First-principles data

compound & system & functional & remark & quadrupolar coupling constant C$_{Q}$ of ¹¹⁵In [MHz] & net unpaired spin inside the atomic Voronoi polyhedron [electrons] \\
\hline
cubic diindium trioxide & (Zr$_\text{In}$ + F$_\text{i}$) complex, charge +1, spin 1/2, on the In site with 6 O at a mean 2.19 Å, about C1 symmetry, nucleus: In with 6 O at 2.11 to 2.22 Å, 4.67 Å from the atom with the most spin & PBEsol on HSE06 geometries & a lower, rearranged state exists & -102 & 0.001 \\